Simulation summary

compound, space group, system, functional, remark, result
chalcopyrite BeSnP2, -, H interstitial, "r2SCAN, against HSE06's band edges", -, "donor ionization energy 0.39 eV; ionization energy of the deepest defect level, measured from the nearer band edge 0.39 eV; acceptor charge transition level referenced to the VBM 1.25 eV; formation energy of H_i⁺ at the VBM 0.92 eV"
Hf7Sn8OsF48, "I4/mmm, no. 139", -, r2SCAN0, the magnetic order is undecided, magnetization M 0.03 μB per atom